Computed values

SrNi4P2 (P4_2/mnm) by vdW-DF3-opt2 → average DOS within approximately ±0.4 eV of the Fermi level 0.741 states/eV per atom